First-principles data

Within r2SCAN+rVV10, HfCl4 adsorbed on non-crystalline SiO2 with an areal fluorine density of 4.1 atoms nm⁻² (supercell area of 1.45 nm²) (remark: not checked against measurements; one patch of a glass that a learned potential made; the slab has a lower form) is found to have a molecular adsorption energy (negative if bound) of -0.62 eV. Within HSE06 ΔSCF on r2SCAN+rVV10 geometries, a surface O atom (bonded to Zn and Ga, and to C of the adsorbate; 0.4 Å below the adsorbate-free surface's top heavy atom) beside intact adsorbed hexafluoroacetylacetone (enol) on OH-terminated amorphous InGaZnO4 (6.9 OH nm⁻²) (at a coverage of 0.86/nm²) (remark: its lab check passed, but had no case like this; one small patch, and a learned potential made the glass; the surface is metastable, as it has a lower form; at best metastable, as a reacted form is lower; a bond of the surface opens) is found to have an E_B(O 1s) (adsorbate-free surface E_vac = 0, calibrated to one experimental line) of 536.66 eV and a XPS chemical shift of O 1s from the substrate component of 2.12 eV.